{"compound": "FeB-type TiB", "method": "PBEsol", "longest B bond length in the first coordination shell [Å]": 1.805}
{"compound": "ScB7N8", "space_group": "Cm", "system": "+3% uniaxial strain along [010]", "method": "PBE+D3(BJ)", "longest B bond length in the first coordination shell [Å]": 1.655, "mean transverse strain ε_trans [%]": -0.556}